Simulation summary

We ran RPBE on r2SCAN+rVV10 geometries on an orthorhombic (Pca2_1) Hf0.5Zr0.5O2(001) ferroelectric capacitor with Ta-terminated TaN(111) electrodes at zero bias (t = 8 cation layers, ordered alloy, B1 TaN strain-matched to the film, abrupt monodomain model, P = 0 for cubic fluorite, 1/2 excess F per outermost cation at the top interface, P pointing from top to bottom) (remark: not checked against measurements; an electrode reconstructed; an electrode reconstructed in the reference capacitor; includes any change in the interface's reconstruction) and found that its energy change from the stoichiometric interface (relative to F2 at 0 K, uncorrected) is -3.42 eV per F added.
When an antipolar o-Hf0.5Zr0.5O2 (011) film (Pbca, freestanding, 8 cation layers thick) (Miller indices referred to a 10.0 × 5.2 × 5.1 Å cell, alternating Hf and Zr planes, 6 H2O adsorbed per 73 Å² cell on each surface) is calculated with r2SCAN+rVV10 (remark: not checked against measurements; some molecules are loosely bound and turn easily; sensitive to the arrangement of H), the mean bond length of O bound to 3 cations (at the face with the higher vacuum level) is 2.13 Å, the mean Bader charge of O bound to 3 cations (at the face with the higher vacuum level) is -1.32 e, the mean bond length of OH bound to 1 cation (at the face with the higher vacuum level) is 2.08 Å, the mean Bader charge of OH bound to 1 cation (at the face with the higher vacuum level) is -0.69 e, the mean bond length of OH bound to 2 cations (at the face with the higher vacuum level) is 2.17 Å and the mean Bader charge of OH bound to 2 cations (at the face with the higher vacuum level) is -0.70 e.
When gaseous Si(OEt)4 (name: tetraethoxysilane (TEOS)) is calculated with G0W0@ωB97X-D3(BJ)//ωB97X-D3(BJ), the binding energy of occupied level 7 (counted from the highest, with levels of like energy grouped) is 13.6 eV, the binding energy of occupied level 8 (counted from the highest, with levels of like energy grouped) is 13.8 eV, the binding energy of occupied level 9 (counted from the highest, with levels of like energy grouped) is 14.4 eV, the binding energy of occupied level 10 (counted from the highest, with levels of like energy grouped) is 15.0 eV, the binding energy of occupied level 11 (counted from the highest, with levels of like energy grouped) is 15.6 eV and the binding energy of occupied level 12 (counted from the highest, with levels of like energy grouped) is 15.8 eV.
We ran PBEsol on HSE06 geometries on a regular C-C bond with added 2 H (charge +2; 0.1 Å into the 4H-SiC from the interface at the Si face (0001) of 4H-SiC; nearest its centre are C at 1.2 Å, H at 1.8 Å and Si at 1.8 Å) in a stack of SiO2 on the {0001} faces of 4H-SiC (structural model 4) (remark: atoms' shifts narrowly missed their lab check; one small model of the interface; a bond of the stack has broken; the named bond stays whole, and another breaks) and found that its initial-state Si 2p binding-energy shift caused by the defect (one atom 4.4 Å from the defect's centre) is 0.61 eV, its initial-state O 1s binding-energy shift caused by the defect (one atom 4.5 Å from the defect's centre) is 1.26 eV, its initial-state Si 2p binding-energy shift caused by the defect (mean over 2 atoms 4.6 Å from the defect's centre, the lower in value of 2 sorts there) is 0.64 eV, its initial-state Si 2p binding-energy shift caused by the defect (one atom 4.6 Å from the defect's centre, the higher in value of 2 sorts there) is 1.93 eV, its initial-state O 1s binding-energy shift caused by the defect (one atom 4.7 Å from the defect's centre) is 0.71 eV and its initial-state O 1s binding-energy shift caused by the defect (one atom 5.0 Å from the defect's centre) is 0.83 eV.
When one Br atom on free-standing monolayer 1H-MoS2 with two S vacancies, one in each face and as close as they can be (where it lands) is calculated with HSE06-D3(BJ) on r2SCAN+rVV10 geometries, the net spin moment is 1 μB, the size of the largest atomic moment that opposes the main one (in its PAW sphere) is 0.30 μB, the size of the largest atomic moment (in its PAW sphere) is 0.63 μB and the calculated gap between the filled and empty levels at Γ (in a periodic sheet of 79 atoms) is 1.28 eV.
We ran DFT-HSE06 on O vacancy near the amorphous HfO2/amorphous SiO2 interface (model 2) (5.4 Å into the amorphous HfO2 from interface 1, total charge 0, reaction: among the atoms of the O vacancy + H2, a step that breaks Hf-H, Hf-H, Hf-H and Hf-O and forms Hf-H, Hf-H, Hf-O, Hf-H and Hf-O) (remark: one path at one site in one model; not checked against measurements) and found that its reaction energy (final less initial state) is 0.03 eV.
We ran DFT-r2SCAN on the carbon-germanium pair (C(O)–Ge(Ga)) in beta-gallium sesquioxide in C2/m (charge 0, at a 3-fold site of O and a 4-fold site of Ga, C1 symmetry, local vibrational mode: the 2nd highest of 2) (remark: its lab check passed, but had no case like this; may lie within the host's longitudinal optical band) and found that its isotope shift of the harmonic wavenumber (¹³C in place of ¹²C at the defect's C) is -29.4 cm-1.
We ran HSE06 (partly with r2SCAN force constants) + T-matrix on interstitial Au in wurtzite AlN in P63mc (charge +1) (remark: not checked against measurements; the defect's scattering is probably a little low; a charged defect's resonance can depend on the cell's size; rough, as an atom is too loosely held to be harmonic) and found that its lowest resonant phonon-scattering frequency (sharp or broad, from the scattering phase shifts) is 0.76 THz.
We ran PBEsol on HSE06 geometries on Ge on Al's site next to Zn on Al's site in α-Al2O3 in R-3c (charge -1, spin 1/2, about C3 symmetry, nucleus: Al with 6 O at 1.83 to 2.00 Å, 3.46 Å from the atom with the most spin, mean of 3 alike) (remark: this charge is never the stable one) and found that its quadrupole coupling eQVzz/h of ²⁷Al is 2.16 MHz and its net spin on the atom (in its Voronoi cell) is 0.003 electrons.
We ran r2SCAN+rVV10 on the antipolar Pbca phase of ZrO2 with Sc and V substituted on 3.12% and 3.12% of the cation sites, respectively (zero external stress, random alloy modelled by one Zr30ScVO64 SQS) and found that its effective coordination number of O is 3.4 and its mean bond length of O is 2.133 Å.
We ran DFT-r2SCAN on germanium(II) telluride in R3m (polar rhombohedral structure, in uniaxial strain normal to (0001), lateral lattice held) and found that its in-plane normal stress (along [2-1-10], at the highest stress, positive in tension) is 1.71 GPa, its in-plane normal stress (perpendicular to [2-1-10] in the plane, at the highest stress, positive in tension) is 1.71 GPa, its shortest Ge-Te distance (among the unstrained crystal's neighbours, at the highest stress) is 2.82 Å and its longest Ge-Te distance (among the unstrained crystal's neighbours, at the highest stress) is 3.66 Å.
We ran DFT-r2SCAN on ZnSe (F-43m) with Li on 1.56% of the Zn sites (3.4×10²⁰ cm⁻³) (periodic array of neutral dopants, at the undoped r2SCAN lattice, no spin-orbit coupling) (remark: the same calculation in HSE06 missed its lab check) and found that its calculated change in the band gap on doping (between the host-like band edges) is 0.019 eV.
When substitutional H on an O site in a-In2O3 (150-atom supercells) is calculated with DFT-r2SCAN (remark: a learned potential made the glass; not checked against measurements; leaves out levels buried in the valence band; some of its traps are shallow in r2SCAN, and may ionise in a larger cell), the standard deviation over sites of the filled Kohn-Sham defect level (charge -1) is 0.19 eV.
When sodium in place of an tungsten atom in amorphous W36Si14N50 (site average) is calculated with PBEsol on r2SCAN geometries (remark: not checked against measurements; a learned potential made the glass; only 1 site gave a value; sites were chosen for an easy hop of the host's atom), the binding energy to a neighbouring W vacancy (positive if they attract) is 0.60 eV and the activation energy of the vacancy hop relative to W's own (barrier difference less binding) is -1.05 eV.
When the gas-phase protolysis MgCp2 + CH3OH → Mg(CH3O)Cp + CpH is calculated with CCSD(T)//ωB97X-D3(BJ), the reaction enthalpy at 298 K is 46.3 kJ/mol.
When a Zn atom (with a share of the trapped electrons; neighbours O at 2.01, 2.04 and 2.08 Å; nearest metal Zn at 2.66 Å; 1.73 Å from the defect) at an O vacancy (charge 0; the missing O was bonded to 1 Ga and 3 Zn; nearest metals Zn at 1.7 Å, Zn at 1.7 Å, Zn at 1.9 Å, Ga at 2.1 Å and Ga at 3.3 Å) in amorphous indium gallium zinc oxide with an atomic ratio of In:Ga:Zn = 1:3:6 is calculated with DFT-r2SCAN (remark: a learned potential made the glass), the gain of s electrons in the atom's sphere (relative to the same atom without the defect) is 0.07.